Calculated properties

LAK on r2SCAN geometries run on amorphous multicomponent oxide with In, Ga and Zn cations in a mole ratio of 2:1:1, Zn atom (bonded to 4 O; 3.83 Å from the defect) at interstitial H (charge -1; as a hydroxyl; nearest metals In at 2.6 Å, In at 2.7 Å, Zn at 2.8 Å, Ga at 2.8 Å and Zn at 3.2 Å) (remark: such values missed their lab check; a learned potential made the glass; it may ionize in a larger cell; metals trap two of the electrons, and in HSE06 such forms are almost never as stable as charge +1) finished: electric quadrupole interaction constant C_Q(⁶⁷Zn) = 24.8 MHz